Crystal; Space group; System; Functional; Remark; Calculated band gap [eV]
CmCl₃; P6₃/m; -; HSE12; -; 5.88
MnPtSe₄; C2/m; -; sX-LDA; not the ground state; 0.00
Pb₂HgF₆ (100); Immm; 8.2 Å thick film; PBEsol; -; 2.94
Zr4TiIn3; I4/mmm; (100) surface, 10.8 Å film; HSE06; -; 0.00
MgRh₂Zn₂; -; (100)-oriented slab, slab thickness of about 14 Å, indexed in the ordered cell, Zn atoms nearest the surface replaced with In; HSE12s; -; 0.00
Co3Ni; Pm-3m; (111) surface, 8.0 Å film; LDA; -; 0.00
BaCrS₃; P6₃/mmc; -; PBEsol+SOC; -; 0.00
Mg₄Pd₃Au (11-20); R-3m; 11.2 Å thick film; GAM; -; 0.00
Rh₂ZnGe (110); P4/mmm; 4.2 Å thick film; BEEF-vdW; -; 0.00
Ag3Cu2; P4/mmm; -; HSE06; -; 0.00
Mg₂Nb₂O₇ (010); C2/m; 8.7 Å thick film; N12-SX; -; 5.54
Mn₂Bi₃ (0001); R-3c; 8.7 Å thick film; HSE12; -; 0.00